{"compound": "Ag2In intermetallic", "space_group": "Cmcm, #63", "system": "(001)-oriented surface, 9.6 Å film", "method": "HSE06", "density of states within about 0.2 eV of the Fermi level [states/eV per atom]": 0.305}
{"compound": "RhPtGe2", "space_group": "Pmn21", "system": "(010) surface, 11.1 Å film", "method": "r2SCAN+SOC", "density of states within about 0.2 eV of the Fermi level [states/eV per atom]": 0.509}
{"compound": "Ti4In intermetallic", "system": "(010)-oriented film, about 8 Å thick ({001} on the underlying tetragonal axes), with Tl for the outermost In", "method": "PBEsol", "density of states within about 0.2 eV of the Fermi level [states/eV per atom]": 1.486, "spin polarisation near the Fermi level [%]": 5.97, "largest spin moment on one atom [μB]": 0.492}
{"compound": "Ni2Au3CuSn6 intermetallic", "space_group": "P-31m, #162", "system": "(11-20)-oriented surface, 3.6 Å film", "method": "PBEsol", "density of states within about 0.2 eV of the Fermi level [states/eV per atom]": 0.644}
{"compound": "Au6Ag5In intermetallic", "system": "(001)-oriented film, about 12 Å thick ({110} on the underlying tetragonal axes), with Cu for the outermost Au", "method": "PBEsol", "remark": "doubtful", "density of states within about 0.2 eV of the Fermi level [states/eV per atom]": 0.321}
{"compound": "rubidium manganese selenide (RbMnSe2)", "space_group": "I-4m2, #119", "method": "LDA", "density of states within about 0.2 eV of the Fermi level [states/eV per atom]": 0.474, "mean Fermi velocity [10⁵ m/s]": 3.061, "spin polarisation near the Fermi level [%]": 94.74, "largest spin moment on one atom [μB]": 3.548}
{"compound": "TaRh2Zn intermetallic", "space_group": "I4/mmm, #139", "system": "(100)-oriented surface, 8.1 Å film", "method": "WC", "density of states within about 0.2 eV of the Fermi level [states/eV per atom]": 0.780}
{"compound": "CrNi2 intermetallic", "space_group": "I4/mmm, #139", "system": "(001)-oriented surface, 10.7 Å film", "method": "BLYP", "density of states within about 0.2 eV of the Fermi level [states/eV per atom]": 1.259}
{"compound": "Ta2WMo2", "space_group": "Fmm2", "system": "(010) surface, 4.6 Å film", "method": "HSE06", "density of states within about 0.2 eV of the Fermi level [states/eV per atom]": 0.885}
{"compound": "Au9Sn intermetallic", "space_group": "C2/m, #12", "system": "(100)-oriented surface, 9.3 Å film", "method": "PBEsol", "remark": "doubtful", "density of states within about 0.2 eV of the Fermi level [states/eV per atom]": 0.303}
{"compound": "Sc4RhAu2Ag", "space_group": "R-3m", "system": "(11-20) surface, 9.4 Å film", "method": "r2SCAN", "density of states within about 0.2 eV of the Fermi level [states/eV per atom]": 0.846}
{"compound": "CrRh2 intermetallic", "space_group": "Cmcm, #63", "system": "(010)-oriented surface, 20.5 Å film", "method": "r2SCAN+rVV10", "density of states within about 0.2 eV of the Fermi level [states/eV per atom]": 1.107}
{"compound": "vanadium selenide (V2Se3)", "space_group": "P-1, #2", "system": "(010)-oriented surface, 13.2 Å film", "method": "PBEsol", "remark": "not the ground state", "density of states within about 0.2 eV of the Fermi level [states/eV per atom]": 0.600, "spin polarisation near the Fermi level [%]": 27.21, "largest spin moment on one atom [μB]": 1.628}
{"compound": "CaMg2Cu4 intermetallic", "space_group": "I4/mcm, #140", "system": "(101)-oriented surface, 11.1 Å film", "method": "HSE06", "density of states within about 0.2 eV of the Fermi level [states/eV per atom]": 0.330}
{"compound": "CaMgAgGa intermetallic", "space_group": "F-43m, #216", "system": "(110)-oriented surface, 12.2 Å film", "method": "vdW-DF3-opt2", "density of states within about 0.2 eV of the Fermi level [states/eV per atom]": 0.509}
{"compound": "Zr2PdAl2 intermetallic", "space_group": "P4/mbm, #127", "system": "(100)-oriented surface, 9.7 Å film", "method": "HSE12", "density of states within about 0.2 eV of the Fermi level [states/eV per atom]": 0.244}